Calculated properties

Crystal	Space group	Case	Theory	Remark	Result	experiment
Bi5SbSe3Te6	-	sheet	HSE06	-	calculated widest gap near the Fermi level 1.179 eV; calculated gap between filled and empty levels 1.179 eV	-
CuGaW2O8	C2/c	neutral Cu vacancy, 48-atom cell	CAM-B3LYP	-	calculated widest gap near the Fermi level 1.450 eV; calculated gap between filled and empty levels 0.000 eV; net spin moment of the cell 1 μB; largest spin moment on one atom 0.448 μB	-
wurtz-stannite Ag2CdSnS4	-	-	HSE06	-	calculated widest gap near the Fermi level 1.458 eV; calculated gap between filled and empty levels 1.458 eV	-
monoclinic strontium tin telluride (SrSn2Te3)	#12	S_Te (site 1 of 2), 1-in-15 replacement	r2SCAN+SOC	doubtful: the cells may differ in a second way, such as a distortion that only some of them made, so their differences needn't come from the stated change	calculated widest gap near the Fermi level 0.917 eV; calculated gap between filled and empty levels 0.917 eV	-
delafossite CuInO2	#166	As_O, 1-in-14 replacement	r2SCAN	-	calculated widest gap near the Fermi level 0.640 eV; calculated gap between filled and empty levels 0.000 eV	-
monoclinic Li4Sr3Si2N6	#12	neutral Va_Si, cell size N_atoms = 45	DD-r2SCANH	doubtful	calculated widest gap near the Fermi level 0.817 eV	-
cubic AgBC4N4	#215	Cl_C, 1-in-12 replacement	B1WC	-	calculated widest gap near the Fermi level 2.640 eV; calculated gap between filled and empty levels 2.640 eV; net spin moment of the cell 1 μB; largest spin moment on one atom 0.608 μB	-
chalcopyrite-type CuPN2	-	-	DD-r2SCANH	-	calculated widest gap near the Fermi level 3.550 eV; calculated gap between filled and empty levels 3.550 eV	-
NaSc2BiO6	R3	Cd substituting for Na, 1 in 4	HSE06	doubtful	calculated widest gap near the Fermi level 2.834 eV	-
triclinic PbFe2P4O14	#2	N_O (site 1 of 7), 1-in-28 replacement	GW (G₀W₀@r2SCAN)	not the ground state	calculated widest gap near the Fermi level 2.925 eV; calculated gap between filled and empty levels 2.925 eV	-
monoclinic lutetium zinc oxide (Lu2ZnO4)	#12	-	PBE0-1/3	-	calculated widest gap near the Fermi level 5.931 eV; calculated gap between filled and empty levels 5.931 eV	-
rutile (TiO2)	-	Pt_Ti, 1-in-8 replacement	r2SCAN50	-	calculated widest gap near the Fermi level 6.211 eV; calculated gap between filled and empty levels 6.211 eV	undoped TiO2 (rutile, P42/mnm): band gap 3.1 eV (nominal reported gap)